Simulation summary

An In atom (neighbours O at 2.09, 2.11, 2.16 and 2.34 Å; nearest metal Ga at 3.05 Å; 3.05 Å from the defect) with the most spin in its sphere at an O vacancy holding one H (charge 0; as H on metal; the missing O was bonded to 1 In, 1 Ga and 1 Zn; nearest metals Ga at 1.7 Å, Zn at 1.9 Å, Zn at 2.9 Å, In at 3.1 Å and In at 3.6 Å) in InGaZnO4 in a low-density amorphous state at 5.24 g/cm³ was studied in HSE06 on r²SCAN geometries (remark: a learned potential made the glass; it may ionize in a larger cell), where its l = 0 component of the spin population in the atom's PAW augmentation sphere equals 0.176 electrons, its p contribution to the atom's net spin in its projector augmented-wave (PAW) sphere equals 0.063 electrons and its on-site d spin population (PAW sphere) equals 0.003 electrons.